We ran DFT-HSE06 on a neutral arsenic antisite on the phosphorus site (site 2 of 4) in rhombohedral Ga$_{7}$AlP$_{4}$As$_{4}$ in #160 (48-atom supercell) and found that its calculated widest gap near the Fermi level is 1.972 eV and its calculated gap between filled and empty levels is 1.972 eV.
We ran DFT-HSE06 on cubic MnTiF$_{6}$(001) in #225 (d$_{slab}$ = 11.9 Å) and found that its surface energy is 0.27 J/m2.